First-principles data

| Compound | Symmetry | System | Method | Remark | Ionization energy [eV] |
|---|---|---|---|---|---|
| SnSi2 | Imm2 | (010) surface, 12.4 Å film, hydrogen-capped | HSE06@PBE | - | 4.76 |
| Ti2PtNiGe2 | R3m | (11-20) surface, 8.1 Å film | BLYP | - | 3.51 |
| Cs2NaFeF6 | Fm-3m | (110) surface, 6.1 Å film | PBEsol | - | 5.63 |
| LiSrSb | Pnma | (010) surface, 9.5 Å film | LDA | - | 3.27 |
| ε-InSe | - | two-dimensional crystal, 3-layer | LDA | - | 5.69 |
| Al3PAs2 | I-4m2 | (100) surface, 3.9 Å thick | HSE06@PBE | - | 6.16 |
| InGa2Se3 | - | two-dimensional crystal | LDA | doubtful | 6.02 |
| TiSnO4 | Pmn21 | (100) surface, 6.2 Å thick | PBEsol+U | - | 6.60 |
| MgAs2O6 | P42/mnm | (100) surface, 6.7 Å thick | HSE06@PBE | - | 9.73 |
| Sr2HfZrO6 | I4/m | (100) surface, 8.7 Å film | r2SCAN | - | 6.10 |
| ScBiSb2Te6 | Cm | two-dimensional crystal, 2-layer | LDA | doubtful | 5.72 |
| SnSi2Ge3 | P3m1 | (11-20) surface, H-terminated 8.2 Å slab | r2SCAN | - | 4.73 |
| ScCl3 | - | Te substituting for Cl in a sheet, 1 in 24 | PBE | doubtful | 6.56 |
| ScAlN2 | C2/m | (010) surface, 7.6 Å thick | HSE03 | - | 4.24 |
| BaTeO3 | P21/m | (001) surface, 6.8 Å film | PBEsol | - | 5.16 |
| wurtzite CdO | - | (10-10) surface, 6.3 Å thick | PBEsol | - | 5.95 |